Computed values

[harmonic transition-state theory on optB88-vdW//rev-vdW-DF2] on Mo(111), the step SiH3OC(CH3)(CHC(CH3)(O))(a) → acac(a) + SiH3(a), acac: acetylacetonate (remark: the same calculation in rev-vdW-DF2 missed its lab check on barriers; a lower, chelated state may have been missed; it probably has a faster way to split; only an estimate, as no saddle converged): log10 of the forward rate constant in s⁻¹ (200 °C) = 11.9, log10 of the forward rate constant in s⁻¹ (300 °C) = 12.1, log10 of the forward rate constant in s⁻¹ (400 °C) = 12.1
[harmonic transition-state theory on rev-vdW-DF2] *HCOOH + *Cl → *HCOO + *HCl on Ru(0001) (remark: this method missed its lab check on barriers): log10 of the forward rate constant in s⁻¹ (200 °C, per site at unit coverages) = 3.0, log10 of the forward rate constant in s⁻¹ (300 °C, per site at unit coverages) = 4.7, log10 of the forward rate constant in s⁻¹ (400 °C, per site at unit coverages) = 5.8, log10 of the backward rate constant in s⁻¹ (300 °C, per site at unit coverages) = 11.2